DFT results

EuOBr [R-3m]
functional: SevenNet-l3i5 (machine-learned potential)
remark: without LO-TO splitting
maximum zone-center phonon frequency (no LO-TO splitting): 379 1/cm

trigonal ordered AgCl<sub>0.5</sub>I<sub>0.5</sub> [P3m1]
functional: DFT-LDA
remark: without LO-TO splitting
maximum zone-center phonon frequency (no LO-TO splitting): 208 1/cm

CsLiInBi [R3m]
functional: PET-OMAD-S (machine-learned potential)
remark: without LO-TO splitting
maximum zone-center phonon frequency (no LO-TO splitting): 324 1/cm

tetragonal LuInOSe<sub>2</sub> [P4/nmm]
functional: MACE-MPA-0 (machine-learned potential)
remark: without LO-TO splitting
maximum zone-center phonon frequency (no LO-TO splitting): 455 1/cm

triclinic Cu<sub>4</sub>P<sub>3</sub>Se<sub>4</sub> [P-1]
functional: PET-OMAD-S (machine-learned potential)
remark: without LO-TO splitting
maximum zone-center phonon frequency (no LO-TO splitting): 492 1/cm

tetragonal Ir<sub>8</sub>Cu [I4/mmm]
functional: PET-OMat-S (machine-learned potential)
remark: without LO-TO splitting
maximum zone-center phonon frequency (no LO-TO splitting): 191 1/cm

MnNi2Bi3S6 [C2/m]
functional: MACE-MPA-0 (machine-learned potential)
remark: without LO-TO splitting
maximum zone-center phonon frequency (no LO-TO splitting): 265 1/cm

TiAg2Al [P4/mmm]
functional: MACE-MPA-0 (machine-learned potential)
remark: without LO-TO splitting
maximum zone-center phonon frequency (no LO-TO splitting): 233 1/cm

tetragonal RuTi<sub>4</sub>Al<sub>5</sub> [P4/mmm]
functional: HSE06 hybrid DFT
remark: without LO-TO splitting
maximum zone-center phonon frequency (no LO-TO splitting): 373 1/cm

rhombohedral ScInGaCoO<sub>6</sub> [R3]
functional: PET-OMat-S (machine-learned potential)
remark: without LO-TO splitting
maximum zone-center phonon frequency (no LO-TO splitting): 633 1/cm

monoclinic CsMgAlP<sub>2</sub> [C2/m]
functional: PET-MAD-S 1.6 (machine-learned potential)
remark: without LO-TO splitting
maximum zone-center phonon frequency (no LO-TO splitting): 425 1/cm

ZrRuCoAl [F-43m]
functional: DFT (PBEsol)
remark: without LO-TO splitting
maximum zone-center phonon frequency (no LO-TO splitting): 299 1/cm

Sr4Ir4Ga2SnGe [I4mm]
functional: PET-OMAD-S (machine-learned potential)
remark: without LO-TO splitting
maximum zone-center phonon frequency (no LO-TO splitting): 219 1/cm

MnCo2Zn [Fm-3m]
functional: DFT (PBEsol)
remark: without LO-TO splitting
maximum zone-center phonon frequency (no LO-TO splitting): 277 1/cm

hexagonal germanium carbide [P6<sub>3</sub>/mmc], uniaxial [0001] strain of -2.4%
functional: DFT-LDA
remark: without LO-TO splitting
maximum zone-center phonon frequency (no LO-TO splitting): 893 1/cm

rhombohedral RuCo<sub>2</sub>Ni<sub>2</sub>Al<sub>5</sub> [R3m]
functional: PET-OMat-S (machine-learned potential)
remark: without LO-TO splitting
maximum zone-center phonon frequency (no LO-TO splitting): 350 1/cm

Zn2CdO3 [Cmc21]
functional: r2SCAN meta-GGA
remark: without LO-TO splitting
maximum zone-center phonon frequency (no LO-TO splitting): 538 1/cm

tetragonal Cu<sub>2</sub>MnCl<sub>4</sub> [I-4]
functional: PET-OMat-S (machine-learned potential)
remark: without LO-TO splitting
maximum zone-center phonon frequency (no LO-TO splitting): 268 1/cm

HfPtS2Se2 [Cm]
functional: r2SCAN+rVV10
remark: without LO-TO splitting
maximum zone-center phonon frequency (no LO-TO splitting): 360 1/cm

Pd12AuSn3 [P4/mmm]
functional: MACE-MPA-0 (machine-learned potential)
remark: without LO-TO splitting
maximum zone-center phonon frequency (no LO-TO splitting): 186 1/cm

orthorhombic C<sub>5</sub>H<sub>5</sub>Br<sub>2</sub>N [Pca2<sub>1</sub>], under an applied pressure of 6 GPa
functional: r2SCAN+D3(BJ)
remark: without LO-TO splitting
maximum zone-center phonon frequency (no LO-TO splitting): 3269 1/cm

Cu3I2ClBr6 [C2/m]
functional: DFT (PBEsol)
remark: without LO-TO splitting
maximum zone-center phonon frequency (no LO-TO splitting): 212 1/cm

cubic HfMnCoSn [F-43m]
functional: HSE06 hybrid DFT
remark: without LO-TO splitting
maximum zone-center phonon frequency (no LO-TO splitting): 269 1/cm

orthorhombic CH<sub>3</sub>BrClF [Pnma]
functional: rVV10
remark: without LO-TO splitting
maximum zone-center phonon frequency (no LO-TO splitting): 3114 1/cm

hexagonal Cr<sub>2</sub>FeN [P6<sub>3</sub>/mmc]
functional: DFT (PBEsol)
remark: without LO-TO splitting
maximum zone-center phonon frequency (no LO-TO splitting): 661 1/cm

tetragonal CdTa<sub>2</sub>Mo [P4/mmm]
functional: PET-MAD-S 1.6 (machine-learned potential)
remark: without LO-TO splitting
maximum zone-center phonon frequency (no LO-TO splitting): 203 1/cm

monoclinic Zr<sub>2</sub>Ta<sub>2</sub>NbNi [C2/m]
functional: PET-OMat-S (machine-learned potential)
remark: without LO-TO splitting
maximum zone-center phonon frequency (no LO-TO splitting): 260 1/cm

C10H4Cl4N2O2 [C2/c], at 1.5 GPa
functional: rVV10
remark: without LO-TO splitting
maximum zone-center phonon frequency (no LO-TO splitting): 3112 1/cm

C3H3IN2O3 [P21/m]
functional: rVV10
remark: without LO-TO splitting
maximum zone-center phonon frequency (no LO-TO splitting): 3107 1/cm

cubic SrMg<sub>2</sub>La [Fm-3m]
functional: DFT (PBEsol)
remark: without LO-TO splitting
maximum zone-center phonon frequency (no LO-TO splitting): 190 1/cm

Co7AgNi2 [P3m1]
functional: MACE-MPA-0 (machine-learned potential)
remark: without LO-TO splitting
maximum zone-center phonon frequency (no LO-TO splitting): 259 1/cm

monoclinic C<sub>28</sub>H<sub>20</sub>F<sub>4</sub>N<sub>6</sub> [P2<sub>1</sub>/m], under an applied pressure of 1.5 GPa
functional: rVV10
remark: without LO-TO splitting
maximum zone-center phonon frequency (no LO-TO splitting): 3374 1/cm